DFT results

Calculations on a neutral Al antisite on the Pt site (4-fold site) in La2Pt3Al4Sn in P-4m2 (30-atom cell, μi = μi(pure element)) with optPBE-vdW (remark: doubtful: it includes the strain energy of another functional's geometry) yield a formation energy of 1.3 eV.

With r²SCAN, we obtain for a neutral Ti antisite on the Nb site (site 1 of 2) in Ta3Nb2TiC6 in P1 (24-atom cell, μi = μi(pure element)) a formation energy of -0.9 eV.

With r2SCAN+rVV10, we obtain for a neutral Br vacancy (site 1 of 2) in InTaOBr4 in P1 (28-atom cell, μi = μi(pure element)) a formation energy of 2.9 eV.

With r2SCAN+SOC, we obtain for a neutral La vacancy in MgLaAu4Zn2 in R-3m (32-atom cell, μi = μi(pure element)) (remark: doubtful: it includes the strain energy of another functional's geometry) a formation energy of 4.5 eV.